First-principles data

Crystal  Symmetry  Theory  Formation energy [eV/atom]
Pb3SnZnTe5  R3m  DFT (LDA)  -0.29